Computed values

We ran r2SCAN+U on FeMg14CaO16 (No. 47) and found that its nearest neighbours (Fe–O) is 2.02 Å, its nearest neighbours (Mg–O) is 2.02 Å and its nearest neighbours (Ca–O) is 2.14 Å.
We ran DFT (r2SCAN) on Mg6Si2N (Fm-3m) and found that its nearest neighbours (Mg–N) is 2.09 Å and its nearest neighbours (Mg–Si) is 2.99 Å.
When BiBa3O3Cl3 (No. 62) is calculated with r2SCAN+rVV10, the nearest neighbours (Bi–O) is 2.06 Å, the nearest neighbours (Ba–O) is 2.55 Å and the nearest neighbours (Ba–Cl) is 3.13 Å.
When Ca3Pd7Ga2 (R-3m) is calculated with DFT (r2SCAN), the nearest neighbours (Pd–Ga) is 2.51 Å, the nearest neighbours (Pd–Pd) is 2.73 Å, the nearest neighbours (Ca–Pd) is 3.18 Å and the nearest neighbours (Ca–Ga) is 3.21 Å.